Computed values

B3LYP-D4/C-PCM with no outer waters run on SeO4²⁻ ion in water solution, tetrahedral, singlet finished: Se–O distance (terminal oxo) = 1.664 angstrom